Computed values

According to r²SCAN+rVV10, IrKTe2 (space group R-3m, No. 166) has a density of 7.31 g/cm³ and a cohesive energy of 4.00 eV/atom.